Within HSE06 on r2SCAN+rVV10 geometries, 2H-MoSe2:Ta (P63/mmc, 12.5% Mo-site substitution, [Ta] = 2.0×10²¹ cm⁻³) (non-SOC calculation, bulk layered phase, ordered array of charge-neutral dopants, undoped lattice constants from r2SCAN+rVV10) (remark: this method missed its lab check) is found to have a Drude effective mass for an equal density of holes in the rigid bands of the undoped host of 0.971 m0 and an unscreened Drude plasma frequency of the pure host with equivalent rigid-band hole doping of 1.69 eV.
Within transition-state theory on rev-vdW-DF2//r2SCAN+rVV10 (no better than guessing on published processes), the initial uptake of tricarbonyl(trimethylenemethane)ruthenium after the inhibitor aniline (100 Pa; a full layer wherever it stays) on disordered RuO2 layer on Ru(0001), with 3.8 OH per nm² (a model of ruthenium's native oxide) versus amorphous SiO2 with 4.1 OH per nm² (precursor partial pressure 10 Pa) (remark: this method missed its lab check on sticking probabilities; first steps on ideal surfaces, not a film's selectivity; one patch of a glass that a learned potential made; the reference surface relaxed to a lower form; the slab has a lower form; this approach missed its lab check on selectivity; uptake on oxidised Ru may be too low) is found to have a log₁₀(r(oxidised Ru)/r(SiO2)), T = 150 °C of -36.3.
1L MoS2, oxygen-for-sulfur substitution, 8.6 atoms/nm² (surface area of 1.40 nm² per cell) was studied in r2SCAN+rVV10, where its Ev of the slab relative to E_vac equals -6.22 eV and its E_CBM − E_vac of the slab equals -5.72 eV.
Within transition-state theory on ωB97M-V//r2SCAN+rVV10, the reaction Mo(NtBu)2(NMe2)* + H2 → MoH(NtBu)2* + HNMe2 on non-crystalline Al2O3 with 7.2 OH groups per square nanometre and Mo(=NtBu)2(NMe2) grafted onto O by dimethylamine elimination between Mo(=NtBu)2(NMe2)2 and a surface O-H group (supercell area 2.22 nm², p_gas = 10 Pa) (remark: not checked against measurements; one patch of a glass that a learned potential made; the precursor's own reaction is doubtful; the slab has a lower form) is found to have an Arrhenius activation energy at 250 °C, relative to the adsorbed state of 1.52 eV, a base-10 logarithm of the unimolecular rate constant from the adsorbed state in s⁻¹ at 250 °C of -4.2, a log10(k_−1/s⁻¹) for the reverse step at 250 °C of 0.4, an Arrhenius activation energy for desorption of the gaseous product at 250 °C of 1.15 eV, a log10 k in s⁻¹ for the product desorption step at 250 °C of 7.2 and a log10 of the reaction probability at 250 °C of -17.2.
A nitrogen antisite on the boron site in BN (F-43m) (charge 0, atom: N with 3 N at 1.44 Å, part of the defect) was studied in r2SCAN, where its net Bader charge on N in the ground state equals -0.13 e and its Bader charge difference Δq of N (defective minus pristine crystal) equals 2.06 e.
the gas-phase dissociative ionization e⁻ + Sn(nBu)Cl2 → SnCl2⁺ + nBu + 2 e⁻ was studied in r2SCAN-D4//ωB97X-D3(BJ) (remark: not checked against measurements), where its minimum energy thermochemically required for the reaction at 0 K equals 10.65 eV.
Ag on Ga's site in InGaZnO4 (P2/m) (with its cations ordered, net spin 1 μB at charge +1 and 0 μB at charge 0) was studied in HSE06 (remark: such barriers missed their lab check, and real ones can be far lower), where its classical barrier for hole capture at charge state 0 (configuration-coordinate diagram) equals 0.08 eV.
tetragonal (P42/nmc) ZrO2 with uncompensated O vacancies on 3.12% of the O sites (epitaxially matched to polar-phase (001) at +2% in-plane biaxial strain, oriented to minimize its own energy, Zr32O62 cell) was studied in r2SCAN+rVV10 (remark: not checked against measurements; the atoms moved further after the cell was relaxed, which leaves some stress), where its short lattice constant of the pseudocubic cell equals 5.024 Å, its intermediate pseudocubic lattice parameter equals 5.164 Å and its longest pseudocubic lattice constant equals 5.374 Å.
Within PBEsol, the twin boundary on (20-21) in WC-type TaN (remark: not checked against measurements; a lower structure may exist) is found to have a work of separation of 4.01 J/m2.
Within RPBE//rev-vdW-DF2, N2H4(ads) → NH2NH(ads) + H(ads) on Mo(110) at a PhEt precoverage of 1.1 nm⁻² (1.75 nm² cell, PhEt: ethylbenzene) (remark: not checked against measurements) is found to have an energy change of the surface reaction, each species adsorbed on its own of -1.17 eV.
the aqueous cleavage of the Si-H bond of Si(SiH3)2F-H (a cluster model of silicon) by OH⁻ (3 further explicit waters, etchant at 1 mol/L, associative path) was studied in DLPNO-CCSD(T)/CBS//B3LYP-D4 plus ωB97M-V/SMD solvation (remark: this method missed its lab check), where its ΔG‡(25 °C, largest rise from reactants or any earlier minimum) equals 53.7 kJ/mol and its log10 of the per-bond transition state theory rate in s⁻¹ at 25 °C in 1 M etchant equals 3.4.
Within r2SCAN+rVV10, the reaction Si3H8(g) + H* → SiH3* + Si2H6(g) (exchange with a surface group; the molecule's Si atom gives one of its own H atoms to the leaving group, and takes the surface's) at a surface Si atom on Si(001)-(2×1):H at an in-plane strain of +1.5% (A = 2.44 nm² per surface cell) (remark: not checked against measurements) is found to have a precursor-state adsorption energy before reaction (negative = bound) of -0.44 eV, a reaction energy after desorption of the gaseous product, relative to the separated reactants of -0.23 eV, a reaction energy ΔE, separated reactants → adsorbed products (before desorption) of -0.48 eV and a desorption energy of the gas-phase product of 0.25 eV.
Within rev-vdW-DF2, Mo in place of one N atom 2.1 Å below the TiN(100) surface (remark: metastable, as a structure with a displaced host atom lies over 1 eV lower) is found to have a height h of Mo above the top atoms of the bare surface of -2.46 Å, a Mo offset from the lattice site of 0.75 Å, a Mo–Ti NN distance of 2.19 Å, a Mo–N NN distance of 2.35 Å, an atoms-in-molecules (AIM) charge of molybdenum of -0.55 e and a Δr_max (host atoms) of 0.49 Å.
a near-interface N dangling bond with two Si back bonds for Si3N4 on polar-oriented GaN (2.4 Å into the amorphous Si3N4 from interface 2, the N face, (000-1), of GaN against Si3N4, total charge 0, reaction: N-H + H′2 → N-H′ + HH′) was studied in HISS (remark: one path at one site in one model; an end point may not be fully relaxed; more than one step, with one saddle converged; the path dips below its start; not checked against measurements), where its forward barrier height equals 1.22 eV.
Within CCSD(T)//ωB97X-D3(BJ), the gas-phase dissociation HNMe2 → NHMe + CH3 (parent molecule: dimethylamine) (remark: not checked against measurements) is found to have a bond strength (BDE, 0 K) of 3.41 eV.
aqueous-phase scission of the molybdenum–oxygen bond in MoO2(OH)-OMoO2OH (a molecular model for MoO3) by H3PO4 (3 additional explicit water molecules, 1 M etchant, pathway in which the metal first binds the incoming group) was studied in ωB97M-V/C-PCM//B3LYP-D4 (remark: this method missed its lab check; the change with temperature is unreliable; the metal has fewer neighbors than in many solids, so may react far more easily than its film; the metal may hold too few waters; ωB97M-V's barriers on metals are below measured ones; forms with a further bridge, which can be much lower, were left out), where its log10 of the per-bond transition state theory rate in s⁻¹ at 80 °C in 1 M etchant equals 6.8 and its log10 of the per-bond transition state theory rate in s⁻¹ at 160 °C in 1 M etchant equals 5.5.
a single Ru adatom on Cu(111) with Pt in a quarter of its top layer was studied in transition-state theory on PBEsol with r2SCAN+rVV10's prefactor (remark: not checked against measurements; the added element's arrangement is assumed; only a scale, as the barrier is under 3 kT), where its hopping rate per path in the easiest direction at 400 °C equals 1.1e+11 s⁻¹.
Within PBEsol, the O adatom on the (111) surface of Rh (Fm-3m) (unreconstructed, with the B step (close-packed, with a triangular microfacet), on the vicinal (332) surface with terraces 12.3 Å wide, one O per 8.0 Å of step, with O at the step, bonded to 1 Rh of the terrace, 1 Rh of the step's edge and 2 Rh of the step's foot) (remark: not checked against measurements; on a coarse k-mesh; may be a saddle) is found to have an energy above the most favorable binding site at the step of 1.00 eV.
the reactant complex of the gas-phase oxidative addition RhCp(CO) + HCl → RhHCpCl(CO) (singlet) was studied in ωB97X-D3(BJ), where its entropy with respect to the infinitely separated reactants (298 K, 1 bar) equals -130.8 J/(mol K) and its Hirshfeld partial charge summed over the first reactant's atoms equals -0.17 e.
Within r2SCAN on r2SCAN+rVV10 geometries, B in place of Al at the 180° domain wall on (10-10) in wurtzite AlN (the zigzag inversion boundary IDB*, at +2% biaxial strain across the polar axis, charge 0, one defect per 93 Å² of wall) (remark: not checked against measurements) is found to have a binding energy between defect and domain wall, Eb > 0 for attraction of 0.098 eV and an absolute energy difference between the two domains of 0.000 eV.
gaseous Mo(PF3)4 (name: tetrakis(trifluorophosphine)molybdenum) was studied in ωB97M-V//ωB97X-D3(BJ), where its rms radius of the added electron's orbital at the anion equilibrium geometry equals 2.0 Å.
An O atom (bonded to 1 H at 0.98 Å, 1 Zn at 1.95 Å and 1 In at 2.16 Å; bonded to the added H; 4.1 Å into the amorphous In3GaZn2O8 from the interface) at an O vacancy with added 2 H (charge +2; 6.0 Å into the amorphous In3GaZn2O8 from the interface) in a stack of amorphous Al2O3 on amorphous In3GaZn2O8 was studied in PBEsol ΔSCF on HSE06 geometries (remark: atoms' shifts narrowly missed their lab check; one small model of the interface; includes a wider rearrangement of the stack; the passivant doesn't stay bonded at the defect), where its ΔBE(O 1s) vs. the interior mean of defect-free amorphous In3GaZn2O8 equals 1.69 eV, its initial-state O 1s CLS vs. the mean line of the defect-free a-In3GaZn2O8 interior equals 1.05 eV and its total minus initial-state O 1s BE shift, both measured from the mean line inside the amorphous In3GaZn2O8 with the defect absent equals 0.64 eV.
Within RPBE//rev-vdW-DF2, SiH2CH3 adsorbed on Si-terminated TaSi2(10-12) (remark: the same calculation in rev-vdW-DF2 missed its lab check) is found to have an energy of formation from CH4(g), SiH4(g) and H2(g) of -0.04 eV.
A Hf atom (in C4H12HfN2; bonded to 2 N, and to 4 O of the surface) of the adsorbed product of the step O-H* + O-Hf(NMe2)3* → (O)2Hf(NMe2)2* + HNMe2 (earlier: Hf(NMe2)4 binds at O-H and loses NMe2 as HNMe2) on hydroxylated monoclinic HfO2(-111) surface (2.3 terminal OH/nm², 2.3 bridging OH/nm²) (θ = 0.76 nm⁻²) was studied in PBEsol ΔSCF on r2SCAN+rVV10 geometries (remark: its lab check passed, but had no case like this; the product may have lower forms; less sure for a transition metal in a compound), where its XPS chemical shift of Hf 4f7/2 from the substrate component equals -0.93 eV.
Within LAK on r2SCAN geometries, β-Ga2O3 (C2/m) with substitutional Tl_Ga at a concentration of 1.6×10²¹ cm⁻³ (4.17% of Ga sites) (periodic supercell, dopant charge state q = 0, site next to 6 O, undoped r2SCAN cell parameters, site point group m, SOC not included) (remark: not checked against measurements) is found to have a free-carrier-to-dopant ratio n_free/N_dop (carriers in host bands) of 0.00.
Within ωB97M-V//ωB97X-D3(BJ), the reaction RhH⁺(g) → Rh(g) + H⁺(g) (remark: not checked against measurements; a ground state's spin is unsure; an atom's spin-orbit lowering may be too small) is found to have a dissociation energy at 0 K of 8.18 eV.
a free-standing (100) film of 2 cation layers cut from body-centred tetragonal (P42/mnm) GaN (5.5 x 5.5 x 3.2 Å reference cell for hkl, uncovered surfaces) was studied in HSE06 on r2SCAN+rVV10 geometries (remark: this method missed its lab check; the k-mesh can miss a band edge), where its ionisation energy I from bulk Ev (mean of top and bottom faces) equals 6.09 eV.
Within r2SCAN+rVV10//rev-vdW-DF2, the reaction NbH3Cp2(g) + 4 SiH4(g) → NbSi2(s) + 2 cyclo[CH(SiH3)CHCHCHCH](g) + 13/2 H2(g) (remark: this method missed its lab check, putting depositions too far uphill) is found to have an electronic energy change of the reaction, ΔE of -0.55 eV, a ΔG_rxn (200 °C, each gas at 1 bar) of -2.71 eV, a ΔG_rxn (300 °C, each gas at 1 bar) of -3.12 eV and a ΔG_rxn (400 °C, each gas at 1 bar) of -3.55 eV.
the reaction Al(Me-amd)I2* → Al(Me-amd)I* + I* on Al-terminated θ-CuAl2(001) (Me-amd: N,N'-dimethylacetamidinate) was studied in rev-vdW-DF2 (remark: this method missed its lab check), where its Ea from the adsorbed reactant equals 0.11 eV and its ETS − E(gas-phase reactant) equals -1.99 eV.
hydrolytic cleavage of the silicon–oxygen bond of the SiO2 model compound Si(OSiH3)3-OSiH3 by H2O in an aqueous medium (3 additional explicit water molecules, pure water, associative mechanism) was studied in ωB97M-V/SMD//B3LYP-D4 (remark: this method missed its lab check), where its electronic energy of the exit-channel complex relative to the separated-reactant asymptote equals -26.5 kJ/mol.
Within RPBE, a copper atom occupying an aluminum lattice site in Ru2Al3 (I4/mmm) (Al site with multiplicity 2 and Wyckoff letter a) (remark: not checked against measurements) is found to have an E_f − E_f,min for Cu sites, Ru-rich limit bounded by zero native defect formation energy of 0.42 eV, an E_f − E_f,min for Cu sites, Al-rich limit bounded by zero native defect formation energy of 2.32 eV and a formation energy above that of the most favorable Cu site, for chemical potentials at the middle of their allowed range of 0.59 eV.
Within transition-state theory on rev-vdW-DF2//r2SCAN+rVV10, the reaction [C4H7O2]* + HfCp(NMe2)3 → NMe2* + [C4H7O2]Hf(C5H5)(NMe2)2* (HfCp(NMe2)3 = (cyclopentadienyl)tris(dimethylamido)hafnium) at a full inhibitor layer of butanoic acid (bound by nPrCOOH → C4H7O2* + ½ H2; 6.3 per nm²) on bare Ru(0001) (1.57 nm² cell, gas at 10 Pa) (remark: not checked against measurements; a surface atom is drawn up, over an unknown barrier; from a constrained structure, not a true saddle; its electronic state is in doubt; with estimated vibrations) is found to have a base-10 logarithm of the unimolecular rate constant from the adsorbed state in s⁻¹ at 250 °C of -109.8.